DFT results

HSE06+D3(BJ) gives HfSn₂S₆ in R3̄ a computed band gap of 1.39 eV.